{"compound": "melt-quenched amorphous InGaZnO4 (quench rate 270 K/ps)", "system": "Zn atom (bonded to 4 O; 3.94 Å from the defect) at an O vacancy (charge 0; the missing O was bonded to 2 In and 1 Zn; nearest metals Zn at 1.7 Å, In at 1.9 Å, In at 2.4 Å, Zn at 2.9 Å and Zn at 3.1 Å)", "method": "DFT-r2SCAN", "remark": "such values missed their lab check; a learned potential made the glass", "⁶⁷Zn quadrupole coupling constant (C_Q) [MHz]": -14.6, "quadrupole asymmetry parameter η": 0.73}